Calculated properties

compound; space group; method; volume [A^3/atom]
trigonal As2 Hg1 Na2 Ra3 S2; P-3m1, No. 164; r²SCAN; 33.6
rhombohedral Hf6 Mo2 Re6 W3 Zn1; R-3m, No. 166; r²SCAN; 17.4